Crystal, Space group, Method, Static dielectric constant ε0
ScGa₃Al₂N₆, C222, DFT (PBEsol), 10.4